Simulation summary

- Cu2O, doped with 10^19.6 cm⁻³ Mg, grown at 650 °C with anion share 0.5 and 10^0 bar of hydrogen, annealed at 500 °C: VASP (PBEsol) (remark: hydrogen from H2 or its compound with the anion, whichever gives it the lower chemical potential) log₁₀(p/cm⁻³) 20.23
- IrB2 in R-3m: r²SCAN+rVV10 magnetic moment 0.0 μ_B/atom
- GaAs containing 9×10¹⁴ Ge atoms/cm³ and strained by +0.36%: VASP (r²SCAN) (remark: the next with an even envelope) energy difference between the ground state and the next level 14.8 meV
- LaZrBi in I4/mmm: r²SCAN+rVV10 calculated bandgap 0.0 eV
- (112) MgIrP surface in Pnma: PET-MAD, on a structure that it relaxed and DFT didn't MLIP adsorption energy E_ads of H at the MLIP-relaxed geometry -0.48 eV, ΔE_ads of OH (ML potential for both geometry optimisation and energy) -1.28 eV, adsorption energy difference E_ads(H) − E_ads(OH) from MLIP relaxations 0.80 eV
- (0001) CsPt3 surface in P6_3/mmc, another cut: GGA-PBE E_surf 0.6 J/m²
- Cu3CdZnIn in P63mc: r²SCAN theoretical density 9.03 g cm⁻³, signed distance to the hull of all other phases (positive above) 1 meV atom⁻¹, energy of cohesion 2.83 eV atom⁻¹, D(E_F) 0.18 per eV per atom
- (001) Rb2Pt3Tl5 surface in Fmmm: r²SCAN work function 1.2 eV
- (110) La3Mg4Ge4 surface in Immm: r²SCAN work function 2.4 eV
- SnSe, doped with 10^19.6 cm⁻³ Na, grown at 550 °C with anion share 1: our DFT code (r²SCAN) (remark: in holes, at the solubility limit) doping limit in cm⁻³ (log10) 20.47
- (010) Tl3SbO3 surface in P2_1/c: r²SCAN+rVV10 semi-local DFT ionization potential (IP) 4.90 eV, χ (semilocal DFT) 2.94 eV
- GaAs, doped with 10^20 cm⁻³ Be, grown at 900 °C with anion share 0.7: our DFT code (r²SCAN) (remark: in holes, at the solubility limit) doping limit in cm⁻³ (log10) 20.64
- NaIr2P2 in I4/mmm: r²SCAN magnetic moment 0.0 μ_B/atom
- Cs3W2Co4As6 in I4/mmm: r²SCAN average volume per atom 23 Å^3/atom
- (001) Tl2MgO2Cl4 surface in C2/m: r²SCAN+rVV10 ionization potential (IP) 8.1 eV
- (11-21) Ba2Ca9Sb6 surface in P-31m: GGA-PBE E_surf 0.5 J/m²
- (001) BaPd2Ge surface in Pmmn: r²SCAN E_surf 0.5 J/m²
- Ba3(BO3)P in P6_3/mmc: r²SCAN+U, at the ground state's structure estimated E_CBM − E_5d for Eu²⁺ 0.16 eV
- LaNdThAl6 in P6mm: r²SCAN average volume per atom 24 Å^3/atom
- Mg(cyanogen)[Pt(CN)4]: our DFT code (PBE-D4) E_bind(SO2) 55.4 kJ mol⁻¹, E_bind(N2O) 29.1 kJ mol⁻¹, theoretical density 1.37 g cm⁻³, limiting pore diameter 4.1 Å
- Na3Si5B3O16 in P6_3: r²SCAN theoretical density 2.80 g cm⁻³, signed distance to the hull of all other phases (positive above) 26 meV atom⁻¹, energy of cohesion 6.12 eV atom⁻¹
- NbTc in Pm-3m: GGA-PBE theoretical density 9.80 g cm⁻³, signed distance to the hull of all other phases (positive above) -220 meV atom⁻¹, energy of cohesion 7.30 eV atom⁻¹, D(E_F) 0.31 per eV per atom
- Li2ZnF4 in P4_122, Mg_Li: the study of a defect (r²SCAN, against HSE06's band edges, with one trapped carrier's self-interaction removed) defect formation enthalpy at mid-gap E_F under the growth conditions most favourable to the defect -0.47 eV
- Th2Pt4B4C2H in Cm, no spin: r²SCAN average volume per atom 13 Å^3/atom
- (111) Mg4Rh4Pd3P6 surface in Pm-3n: RPBE C adsorption energy (RPBE) 3.13 eV, adsorption energy of CH3 calculated with the RPBE functional 0.61 eV, ΔE_C* − ΔE_CH3* from RPBE 2.52 eV
- MgHg2CdS4 in P-4m2, start: r²SCAN: GW (G0W0@r²SCAN) calculated bandgap 1.2 eV
- UAl2Si2 in P-3m1: r²SCAN theoretical density 5.74 g cm⁻³, energy of cohesion 4.62 eV atom⁻¹, D(E_F) 0.516 per eV per atom
- Tl2BeSiO4 in R3: r²SCAN magnetic moment 0.0 μ_B/atom
- Si: the Si(001) surface with 2 B, 1 Si and 3 H added, structure 320d71: our DFT code (PBEsol) E_rel (start = 0) -0.28 eV
- Cd-doped InSe (10^17.95 cm⁻³) grown at 650 °C with an anion share of 1: our DFT code (r²SCAN) (remark: in holes, at the solubility limit) doping limit in cm⁻³ (log10) 17.44
- doped diamond (C) sample (dopant B, dopant density 10^19.3/cm³, growth temp. 1500 °C): our DFT code (r²SCAN) (remark: an upper limit) base-10 logarithm of the compensating charge per cubic centimeter 12
- Cu Σ5(310) GB + B: GGA-PBE grain boundary energy -0.149 J/m², solute segregation energy ΔE_seg -1.33 eV per solute, segregation energy ΔE_seg for the least favourably bound solute atom -1.33 eV, grain boundary excess length 0.477 Å